With r2SCAN+rVV10, we obtain for MnCeRbS3 [#63] a ⟨V_Bader⟩(Rb) of 28.5 Å^3, a ⟨V_Bader⟩(Ce) of 20.2 Å^3, a ⟨V_Bader⟩(Mn) of 13.5 Å^3 and a ⟨V_Bader⟩(S) of 34.4 Å^3.

With r²SCAN, we obtain for NiTaCsS3 [#11] a ⟨V_Bader⟩(Cs) of 34.8 Å^3, a ⟨V_Bader⟩(Ni) of 11.7 Å^3, a ⟨V_Bader⟩(Ta) of 12.4 Å^3 and a ⟨V_Bader⟩(S) of 25.4 Å^3.

Calculations on Bi2Pb2Se2S3 [#164] with r2SCAN+rVV10 yield a ⟨V_Bader⟩(Pb) of 24.1 Å^3, a ⟨V_Bader⟩(Bi) of 23.8 Å^3, a ⟨V_Bader⟩(Se) of 33.6 Å^3 and a ⟨V_Bader⟩(S) of 27.4 Å^3.

Calculations on Zr4C3Sb [#194] with r²SCAN yield a ⟨V_Bader⟩(Zr) of 12.7 Å^3, a ⟨V_Bader⟩(C) of 15.0 Å^3 and a ⟨V_Bader⟩(Sb) of 28.2 Å^3.

Calculations on BaK2Br6 [#2] with r2SCAN+rVV10 yield a ⟨V_Bader⟩(K) of 21.4 Å^3, a ⟨V_Bader⟩(Ba) of 28.3 Å^3 and a ⟨V_Bader⟩(Br) of 38.8 Å^3.

With r²SCAN, we obtain for La3In2Al2 [C2/m] a ⟨V_Bader⟩(La) of 27.2 Å^3, a ⟨V_Bader⟩(In) of 37.8 Å^3 and a ⟨V_Bader⟩(Al) of 25.5 Å^3.

Calculations on Ga6ZrSc [#123] with r²SCAN yield a ⟨V_Bader⟩(Sc) of 11.2 Å^3, a ⟨V_Bader⟩(Zr) of 14.9 Å^3 and a ⟨V_Bader⟩(Ga) of 18.3 Å^3.

With r2SCAN+rVV10, we obtain for C11H8Br3O7Re [#2] a ⟨V_Bader⟩(Re) of 13.6 Å^3, a ⟨V_Bader⟩(H) of 4.5 Å^3, a ⟨V_Bader⟩(C) of 9.5 Å^3, a ⟨V_Bader⟩(O) of 16.5 Å^3 and a ⟨V_Bader⟩(Br) of 33.2 Å^3.

With r²SCAN, we obtain for ordered YMg0.75Cd0.25 [#123] a ⟨V_Bader⟩(Y) of 22.3 Å^3, a ⟨V_Bader⟩(Mg) of 30.8 Å^3 and a ⟨V_Bader⟩(Cd) of 36.9 Å^3.

Calculations on Be13Ca [#226] with r²SCAN yield a ⟨V_Bader⟩(Ca) of 12.4 Å^3 and a ⟨V_Bader⟩(Be) of 9.4 Å^3.

Calculations on Al3Ag2 [#1] with r²SCAN yield a ⟨V_Bader⟩(Ag) of 19.9 Å^3 and a ⟨V_Bader⟩(Al) of 14.1 Å^3.

With r²SCAN, we obtain for CaFe2O4-type Sc2SrO4 a ⟨V_Bader⟩(Sr) of 15.2 Å^3, a ⟨V_Bader⟩(Sc) of 8.5 Å^3 and a ⟨V_Bader⟩(O) of 13.8 Å^3.